{"formula": "polar orthorhombic (Pca21) HfO2 with Y on 6.25% of the cation sites and Nb on 6.25% of the cation sites", "case": "coherently strained (001) film, -2% biaxial, disorder represented by one Hf28Y2Nb2O64 quasirandom cell, single ferroelectric domain, 1-axis long, 3-axis parallel to the fluorite-referenced polarization", "xc": "LDA", "remark": "not checked against measurements", "elastic stiffness constant C44 [GPa]": 95, "elastic stiffness constant C55 [GPa]": 107, "elastic stiffness constant C66 [GPa]": 156}